α-cristobalite SiO2(101) with 4.9 single silanols per nm², band of the Hf-O stretch of OH bonded to Al and Hf (mixed with the Al-O stretch of OH bonded to Al and Hf; one mode per cell) at the reacting site after the step Hf-O-H* + AlMe3 → Hf-O-AlMe2* + CH4 (earlier: HfCl4 binds at O-H and loses Cl as HCl, then H2O replaces the grafted group's Cl with OH, releasing HCl (three times)), 1.6 nm² cell by r²SCAN+rVV10 (remark: such values missed their lab check in r2SCAN+rVV10; the product may have lower forms) -> ω_harm 520 cm-1